Calculations on Cl substituting for Te (3-fold site) in a sheet of Sb2Te3 (1 in 36) with DFT (LDA) (remark: doubtful) yield an E_vac − E_F of 4.5 eV. With r²SCAN+SOC, we obtain for the (101) surface of V8Ru in I4/mmm (8.4 Å film) (remark: doubtful: it includes the strain energy of another functional's geometry) a specific surface energy of 3.0 J m-2. With MS-PBEl, we obtain for Hf on the Ti site (Hf_Ti) in TiV5 in C2/m (substituted fraction x = 1/4) (remark: doubtful: it includes the strain energy of another functional's geometry) a ΔE_sub of 0.4 eV. With r²SCAN+rVV10, we obtain for WCo in R-3m a calculated band gap E_g of 0.0 eV. Calculations on Pt2CuAl in P4/mmm with DFT-PBEsol yield a cell parameter a of 3.943 Å and a unit cell dimension c of 3.501 Å. With DFT-r2SCAN, we obtain for Mn on the Ti site (MnTi) (16-fold site) in eta-carbide-type Ti4Cu2O (substituted fraction x = 1/16) an average DOS within approximately ±0.4 eV of the Fermi level of 0.632 states/eV per atom, a spin polarisation of the electronic states near the Fermi level of -16.65 %, a total spin magnetic moment of the cell of 10.49 μ_B and a maximum local spin moment of 3.901 μ_B. Calculations on the (100) surface of Pt6Ni2Al in C2/m (8.1 Å film) with N12 yield an average DOS within approximately ±0.2 eV of the Fermi level of 1.417 states/eV per atom, a spin polarisation of the electronic states near the Fermi level of -27.63 % and a maximum local spin moment of 0.608 μ_B. With optB88-vdW, we obtain for a neutral Se vacancy (VSe) (site 2 of 2) in ScSe (scandium monoselenide) in P6_3/mmc (32-atom simulation cell, Sc-rich chemical potentials) (remark: doubtful: it includes the strain energy of another functional's geometry) an E_f of 1.0 eV. Calculations on a film, in (001) orientation, of Fe2Pd8Au (thickness: approx. 12 Å, indexing: ordered cell) with DFT-PBEsol yield a net spin moment of 0.8 μB/atom. With DFT-PBEsol, we obtain for a neutral Ca vacancy (VCa) (13-fold site) in Ca2LaCu in P4mm (32-atom supercell, referenced to the pure elements) an E_f of 1.3 eV. With DFT-r2SCAN, we obtain for perovskite GdVO3 (remark: not the ground state) a net spin moment of 1.8 μB/atom. With DFT (LDA), we obtain for InGaS2 in C2/m (remark: doubtful: it includes the strain energy of another functional's geometry) a formation energy per atom of -0.6 eV per atom.